Calculated properties

At the GGA-PBE level, GeSi5 (P3m1) shows a modulus of rigidity (Hill average) of 60.29 GPa, a polycrystalline Young's modulus (Hill) of 145.9 GPa, an elastic stiffness constant C$_{11}$ of 171.6 GPa, an elastic stiffness constant C$_{12}$ of 44.61 GPa and an elastic stiffness constant C$_{13}$ of 35.61 GPa.
At the PET-MAD-S 1.6 (machine-learned potential) level, GePb2C2Sn (Imm2) shows a modulus of rigidity (Hill average) of 39.16 GPa and a polycrystalline Young's modulus (Hill) of 99.17 GPa.
According to PET-MAD-S 1.6 (machine-learned potential), monoclinic In$_5$GaP$_3$As$_3$ (No. 8) has a modulus of rigidity (Hill average) of 29.63 GPa and a polycrystalline Young's modulus (Hill) of 76.47 GPa.
According to PET-OMat-S (machine-learned potential), Ti2PtAu (P4/mmm) has a modulus of rigidity (Hill average) of 64.01 GPa, a polycrystalline Young's modulus (Hill) of 168.7 GPa, an elastic stiffness constant C$_{11}$ of 216.7 GPa, an elastic stiffness constant C$_{12}$ of 109.0 GPa, an elastic stiffness constant C$_{13}$ of 123.7 GPa and an elastic stiffness constant C$_{33}$ of 246.8 GPa.
According to MACE-MPA-0 (machine-learned potential), diamond-cubic germanium has a modulus of rigidity (Hill average) of 42.40 GPa, a polycrystalline Young's modulus (Hill) of 106.7 GPa, an elastic stiffness constant C$_{11}$ of 112.2 GPa, an elastic stiffness constant C$_{12}$ of 54.01 GPa, an elastic stiffness constant C$_{44}$ of 54.56 GPa and a Poisson's ratio (Voigt–Reuss–Hill average) of 0.258. As measured, Ge (Fd-3m) has a shear modulus of 54.6 GPa, a Young's modulus of 128 GPa, a C11 of 129 GPa (single crystal, 300 K), a C12 of 47.9 GPa (single crystal, 293 K, ultrasonic), a C44 of 66.8 GPa (diamond cubic, single crystal, 298 K, n-type, 45 ohm cm) and a Poisson's ratio of 0.273 (300 K).
According to PET-OMAD-S (machine-learned potential), trigonal NbMoN$_2$ (No. 164) has a modulus of rigidity (Hill average) of 201.0 GPa, a polycrystalline Young's modulus (Hill) of 501.1 GPa, an elastic stiffness constant C$_{11}$ of 513.0 GPa, an elastic stiffness constant C$_{12}$ of 210.0 GPa, an elastic stiffness constant C$_{13}$ of 207.6 GPa and an elastic stiffness constant C$_{33}$ of 719.8 GPa.
According to PET-MAD-S 1.6 (machine-learned potential), monoclinic Cd$_2$Zn$_6$S$_7$Se (No. 8) has a modulus of rigidity (Hill average) of 25.99 GPa, a polycrystalline Young's modulus (Hill) of 69.16 GPa, a Poisson's ratio (Voigt–Reuss–Hill average) of 0.330, a polycrystalline longitudinal sound velocity of 4.790 km/s, a transverse elastic wave velocity in the polycrystal of 2.411 km/s and a θ$_D$ from elastic constants of 290.1 K.
According to SevenNet-0 (machine-learned potential), Ti4W2CN (P-3m1) has a modulus of rigidity (Hill average) of 64.38 GPa, a polycrystalline Young's modulus (Hill) of 176.0 GPa, an elastic stiffness constant C$_{11}$ of 326.6 GPa, an elastic stiffness constant C$_{12}$ of 187.0 GPa, an elastic stiffness constant C$_{13}$ of 150.6 GPa and an elastic stiffness constant C$_{33}$ of 348.4 GPa.